{"formula": "C", "sg": "Fd3̄m, #227", "case": "substitutional niobium dopant (Nb_C), charge state -1, 2 unpaired electrons, free-carrier scattering neglected", "xc": "r2SCAN + T-matrix and Boltzmann transport", "remark": "this method missed its lab check on dopants that give free carriers; leaves out scattering by the defect's spin or reorientation", "lattice thermal conductivity (LTC) with 1 × 10^17 defects/cm^3 at room temperature [W/m·K]": 2320, "phonon heat conductivity for 1 × 10¹⁸ defects per cubic centimetre at room temperature [W/m·K]": 2150, "phonon contribution to the thermal conductivity at room temperature with 1 × 10¹⁹ defects per cm³ [W/m·K]": 1450, "lattice thermal conductivity at room temperature for a defect concentration of 1 × 10²⁰ cm⁻³ [W/m·K]": 460}
{"formula": "4H-SiC", "sg": "P6₃mc, #186", "case": "zirconium substituting for carbon (Zr_C), polytype 4H, site C(k), defect charge +1, unpaired electrons: 1, Zr off-site after relaxation, defect density 1e20 cm^-3, scattering by free carriers excluded", "xc": "PBEsol (partly with r2SCAN force constants) + T-matrix and Boltzmann transport", "remark": "the same calculation in r2SCAN missed its lab check on dopants that give free carriers; the defect's scattering is probably a little low; leaves out scattering by the defect's spin or reorientation; from a small supercell, whose images affect the defect strongly", "κL (⊥ c, 300 K) [W/m·K]": 124, "c-axis lattice thermal conductivity κL at room temperature [W/m·K]": 119}
{"formula": "zinc-blende BP", "sg": "F4̄3m, #216", "case": "chromium substituting for boron (Cr_B), charge-neutral, N↑ − N↓ = 3", "xc": "r2SCAN + T-matrix and Boltzmann transport", "remark": "this method missed its lab check; leaves out scattering by the defect's spin or reorientation; rough, as its electronic state depends on the k-points", "lattice thermal conductivity (LTC) with 1 × 10^17 defects/cm^3 at room temperature [W/m·K]": 465, "phonon heat conductivity for 1 × 10¹⁸ defects per cubic centimetre at room temperature [W/m·K]": 422, "phonon contribution to the thermal conductivity at room temperature with 1 × 10¹⁹ defects per cm³ [W/m·K]": 270, "lattice thermal conductivity at room temperature for a defect concentration of 1 × 10²⁰ cm⁻³ [W/m·K]": 92.8}
{"formula": "cubic BN", "case": "chlorine substituting for nitrogen (Cl_N), q = +2, without phonon-carrier scattering", "xc": "r2SCAN + T-matrix and Boltzmann transport", "remark": "this method missed its lab check on dopants that give free carriers; the defect's scattering is probably a little low", "lattice thermal conductivity (LTC) with 1 × 10^17 defects/cm^3 at room temperature [W/m·K]": 813, "phonon heat conductivity for 1 × 10¹⁸ defects per cubic centimetre at room temperature [W/m·K]": 799, "phonon contribution to the thermal conductivity at room temperature with 1 × 10¹⁹ defects per cm³ [W/m·K]": 703, "lattice thermal conductivity at room temperature for a defect concentration of 1 × 10²⁰ cm⁻³ [W/m·K]": 433, "300 K lattice thermal conductivity at a defect density of 1E21 cm-3 [W/m·K]": 191}
{"formula": "corundum (Al₂O₃)", "case": "lead substituting for aluminum (Pb_Al), charge state +1, free-carrier scattering neglected, directionally averaged", "xc": "HSE06 (partly with r2SCAN force constants) + T-matrix and Boltzmann transport", "remark": "the same calculation in r2SCAN missed its lab check on dopants that give free carriers; the defect's scattering is probably a little low; may not be converged in the phonon mesh", "lattice thermal conductivity (LTC) with 1 × 10^17 defects/cm^3 at room temperature [W/m·K]": 37.3, "phonon heat conductivity for 1 × 10¹⁸ defects per cubic centimetre at room temperature [W/m·K]": 36.8, "phonon contribution to the thermal conductivity at room temperature with 1 × 10¹⁹ defects per cm³ [W/m·K]": 34.1, "lattice thermal conductivity at room temperature for a defect concentration of 1 × 10²⁰ cm⁻³ [W/m·K]": 24.7, "300 K lattice thermal conductivity at a defect density of 1E21 cm-3 [W/m·K]": 10.1}
{"formula": "rutile SnO₂", "case": "silicon substituting for tin (Si_Sn), isotropic average, with 1e20 neutral defects per cm³", "xc": "r2SCAN + T-matrix and Boltzmann transport", "remark": "this method missed its lab check", "κL (300 K, defect mass perturbation only) [W/m·K]": 40.7, "κL (300 K, defect IFC perturbation only) [W/m·K]": 40.1}
{"formula": "cubic GaP", "case": "tungsten substituting for gallium (W_Ga), charge state +1, 2 unpaired electrons, free-carrier scattering neglected", "xc": "HSE06 (partly with r2SCAN force constants) + T-matrix and Boltzmann transport", "remark": "the same calculation in r2SCAN missed its lab check on dopants that give free carriers; the defect's scattering is probably a little low; leaves out scattering by the defect's spin or reorientation; from a small supercell, whose images affect the defect strongly", "lattice thermal conductivity (LTC) with 1 × 10^17 defects/cm^3 at room temperature [W/m·K]": 113, "phonon heat conductivity for 1 × 10¹⁸ defects per cubic centimetre at room temperature [W/m·K]": 106, "phonon contribution to the thermal conductivity at room temperature with 1 × 10¹⁹ defects per cm³ [W/m·K]": 77.0, "lattice thermal conductivity at room temperature for a defect concentration of 1 × 10²⁰ cm⁻³ [W/m·K]": 37.4, "300 K lattice thermal conductivity at a defect density of 1E21 cm-3 [W/m·K]": 14.6}
{"formula": "zinc-blende GeSi", "sg": "F-43m", "case": "Sn on Ge's site, ordered model, neutral, 1e20 defects/cm³", "xc": "PBEsol (partly with r2SCAN force constants) + T-matrix and Boltzmann transport", "remark": "the same calculation in r2SCAN missed its lab check; the real, disordered material conducts heat much less well", "300 K lattice thermal conductivity with phonon MFPs boundary-limited to 20 nm [W/m·K]": 8.20, "300 K lattice thermal conductivity with phonon MFPs boundary-limited to 100 nm [W/m·K]": 18.1, "300 K lattice thermal conductivity with phonon MFPs boundary-limited to 1000 nm [W/m·K]": 35.5}
{"formula": "cubic InP", "sg": "F4̄3m, #216", "case": "scandium substituting for indium (Sc_In), neutral, defect concentration 1 × 10²⁰ cm⁻³", "xc": "HSE06 (partly with r2SCAN force constants) + T-matrix and Boltzmann transport", "remark": "the same calculation in r2SCAN missed its lab check", "κL (300 K, defect mass perturbation only) [W/m·K]": 43.1, "κL (300 K, defect IFC perturbation only) [W/m·K]": 38.9}
{"formula": "alpha-GaN", "case": "aluminum interstitial (Alᵢ), q = +3, defect density 1×10²⁰ cm⁻³, without phonon-carrier scattering, orientational average", "xc": "HSE06 (partly with r2SCAN force constants) + T-matrix and Boltzmann transport", "remark": "the same calculation in r2SCAN missed its lab check on dopants that give free carriers; the defect's scattering is probably a little low", "κ_lat at room temperature with defect-induced IFC changes alone (defect mass set to zero) [W/m·K]": 79.1}
{"formula": "wurtzite BeO", "sg": "P6₃mc, #186", "case": "arsenic substituting for oxygen (As_O), q = -1, defect density 1×10²⁰ cm⁻³, without phonon-carrier scattering, orientational average", "xc": "PBEsol (partly with r2SCAN force constants) + T-matrix and Boltzmann transport", "remark": "the same calculation in r2SCAN missed its lab check on dopants that give free carriers; the defect's scattering is probably a little low; the change in the bonds probably reaches beyond the atoms calculated", "300 K lattice thermal conductivity with phonon MFPs boundary-limited to 20 nm [W/m·K]": 39.9, "300 K lattice thermal conductivity with phonon MFPs boundary-limited to 100 nm [W/m·K]": 76.4, "300 K lattice thermal conductivity with phonon MFPs boundary-limited to 1000 nm [W/m·K]": 110}
{"formula": "β-Ga₂O₃", "sg": "C2/m, #12", "case": "zinc substituting for gallium (Zn_Ga), Ga lattice site with tetrahedral coordination, defect charge -1, mean over crystal directions, ignoring scattering by mobile carriers", "xc": "HSE06 (partly with r2SCAN force constants) + T-matrix and Boltzmann transport", "remark": "the same calculation in r2SCAN missed its lab check on dopants that give free carriers; the defect's scattering is probably a little low", "lattice thermal conductivity (LTC) with 1 × 10^17 defects/cm^3 at room temperature [W/m·K]": 16.2, "phonon heat conductivity for 1 × 10¹⁸ defects per cubic centimetre at room temperature [W/m·K]": 16.2, "phonon contribution to the thermal conductivity at room temperature with 1 × 10¹⁹ defects per cm³ [W/m·K]": 16.2, "lattice thermal conductivity at room temperature for a defect concentration of 1 × 10²⁰ cm⁻³ [W/m·K]": 15.5, "300 K lattice thermal conductivity at a defect density of 1E21 cm-3 [W/m·K]": 12.0}